Simulation summary

When tantalum incorporated on the vanadium sublattice (Ta_V) (site 1 of 3) in triclinic O8 Ti1 V3 (#1) (1 in 9) is calculated with GGA-PBEsol (remark: doubtful: it relaxed to a cell whose proportions differ from the given one's by over 8%), the ΔE_sub is -1.59 eV.
We ran r²SCAN on selenium incorporated on the arsenic sublattice (Se_As) (next to 3 Al and 1 In) in monoclinic Al3 As2 In5 Sb6 (#6) (1 in 4) (remark: doubtful) and found that its ΔE_sub is 0.19 eV.
When carbon incorporated on the nitrogen sublattice (C_N) (site 2 of 2) in monoclinic N6 Sc1 Ti5 (#12) (1 in 24) is calculated with GGA-PBEsol, the ΔE_sub is 1.95 eV.
When scandium incorporated on the hafnium sublattice (Sc_Hf) in monoclinic C1 Hf2 In1 Ti1 (#10) (1 in 12) is calculated with mBEEF (remark: doubtful: it includes the strain energy of another functional's geometry), the ΔE_sub is -0.40 eV.
We ran PET-OMat-S (machine-learned potential) on hafnium incorporated on the niobium sublattice (Hf_Nb) (3-fold site) in hexagonal C2 Ga1 Nb3 (#194) (1 in 24) and found that its ΔE_sub is -0.61 eV.
We ran PET-OMat-S (machine-learned potential) on selenium incorporated on the bromine sublattice (Se_Br) in tetragonal Au1 Br4 Cl2 Cu1 Rb2 (#139) (1 in 12) and found that its ΔE_sub is 1.64 eV.
We ran r2SCAN+rVV10 on arsenic incorporated on the selenium sublattice (As_Se) in tetragonal lead diselenide (PbSe2) (#140) (1 in 16) (remark: doubtful) and found that its ΔE_sub is 0.88 eV.
When Se substituting for Sb (site 2 of 2) in Ga6P3AsSb2 (P3m1) (1 in 6) is calculated with r²SCAN (remark: doubtful), the ΔE_sub is -0.33 eV.
When vanadium incorporated on the manganese sublattice in tetragonal dimanganese boride (Mn2B) (#140) (1 in 16) is calculated with GGA-PBEsol, the ΔE_sub is -0.26 eV.
When gold incorporated on the mercury sublattice (Au_Hg) (site 2 of 2) in trigonal ordered Cd0.5Hg0.5Te (#156) (1 in 8) is calculated with HSE06 (remark: doubtful: it includes the strain energy of another functional's geometry), the ΔE_sub is 0.95 eV.
When N substituting for O (site 1 of 6) in CdHg2SeO6 (P-1) (1 in 24) is calculated with PBEsol+D3 (remark: doubtful: it includes the strain energy of another functional's geometry), the ΔE_sub is 4.02 eV.
We ran HSE06 on Cd substituting for Mg in MgIn2Po4 (I-4) (1 in 5) (remark: doubtful: it includes the strain energy of another functional's geometry) and found that its ΔE_sub is 0.64 eV.
We ran HSE06 on palladium incorporated on the vanadium sublattice (Pd_V) in inverse trirutile WV2O6 (1 in 8) (remark: doubtful: it includes the strain energy of another functional's geometry) and found that its ΔE_sub is 7.06 eV.
We ran BEEF-vdW on germanium incorporated on the gallium sublattice (Ge_Ga) (site 1 of 8) in monoclinic As3 Ga8 P2 Sb3 (#6) (1 in 16) (remark: doubtful) and found that its ΔE_sub is 1.02 eV.
When gold incorporated on the platinum sublattice (Au_Pt) in monoclinic Ag1 Mn1 Pt2 (#10) (1 in 16) is calculated with PET-OMat-S (machine-learned potential), the ΔE_sub is 0.22 eV.
When Au substituting for Hg in Ag2HgSnSe4 (Pmn21) (1 in 4) is calculated with GGA-PBEsol, the ΔE_sub is 0.90 eV.
When lead incorporated on the indium sublattice (Pb_In) in trigonal Al1 Ga2 In1 P4 (#156) (1 in 4) is calculated with rVV10 (remark: doubtful: it includes the strain energy of another functional's geometry), the ΔE_sub is 1.63 eV.
When Li substituting for V (12-fold site) in V3B2 (P4/mbm) (1 in 18) is calculated with PET-OMat-S (machine-learned potential), the ΔE_sub is 1.80 eV.
When Fe substituting for Ti in Ti2C (I41/amd) (1 in 16) is calculated with HSE06 (remark: doubtful: it includes the strain energy of another functional's geometry), the ΔE_sub is 2.41 eV.
When phosphorus incorporated on the oxygen sublattice (P_O) (next to 1 Bi) in orthorhombic Ba2 Bi1 K1 O5 (#71) (1 in 20) is calculated with r2SCAN+D3(BJ)-ATM, the ΔE_sub is 4.72 eV.
We ran r²SCAN on chlorine incorporated on the selenium sublattice (Cl_Se) (next to 3 Cd and 1 Hg) in monoclinic Cd3 Hg1 Se2 Te2 (#6) (1 in 8) and found that its ΔE_sub is -0.10 eV.
When iron incorporated on the zinc sublattice (Fe_Zn) (site 3 of 4) in orthorhombic S1 Se5 Zn6 (#25) (1 in 24) is calculated with r²SCAN, the ΔE_sub is 1.23 eV.
When germanium incorporated on the arsenic sublattice (Ge_As) in tetragonal As1 Sr2 (#139) (1 in 10) is calculated with GGA-PBEsol, the ΔE_sub is 1.10 eV.
We ran GGA-PBEsol on silver incorporated on the potassium sublattice (Ag_K) in hexagonal Cu1 K1 S1 (#194) (1 in 8) and found that its ΔE_sub is 2.35 eV.
We ran SCAN on antimony incorporated on the silicon sublattice (Sb_Si) (next to 6 Si) in rhombohedral ordered Ge0.125Si0.875 (#166) (1 in 28) and found that its ΔE_sub is 0.13 eV.
We ran MS0 on aluminum incorporated on the platinum sublattice (Al_Pt) (site 3 of 3) in tetragonal Au1 Pt5 (#123) (1 in 20) (remark: doubtful: it includes the strain energy of another functional's geometry) and found that its ΔE_sub is -3.27 eV.
We ran optB88-vdW on antimony incorporated on the palladium sublattice (Sb_Pd) (site 2 of 2) in orthorhombic Al1 Pd2 (#62) (1 in 16) (remark: doubtful: it includes the strain energy of another functional's geometry) and found that its ΔE_sub is 1.66 eV.
When selenium incorporated on the tellurium sublattice (Se_Te) (next to 1 Be) in monoclinic Be1 Cd4 Te5 (#8) (1 in 15) is calculated with HSE06 (remark: doubtful: it includes the strain energy of another functional's geometry), the ΔE_sub is -0.38 eV.
When indium incorporated on the germanium sublattice (In_Ge) in A15 Mo3Ge (1 in 8) is calculated with HSE06, the ΔE_sub is 1.44 eV.
When scandium incorporated on the gold sublattice (Sc_Au) in L12 AuCu3 (1 in 8) is calculated with HSE06 (remark: doubtful), the ΔE_sub is -0.16 eV.
We ran LDA on silicon incorporated on the antimony sublattice (Si_Sb) (site 1 of 2) in monoclinic As5 Ga7 Sb2 (#8) (1 in 6) (remark: doubtful: it includes the strain energy of another functional's geometry) and found that its ΔE_sub is 0.41 eV.
We ran GGA-PBEsol on platinum incorporated on the cobalt sublattice (Pt_Co) (next to 6 Co, 3 Cu and 5 Ti) in rhombohedral Co4 Cu1 Ti3 (#166) (1 in 16) (remark: doubtful: the cells may be in different spin or electronic states, so their differences needn't come from the stated change) and found that its ΔE_sub is -0.52 eV.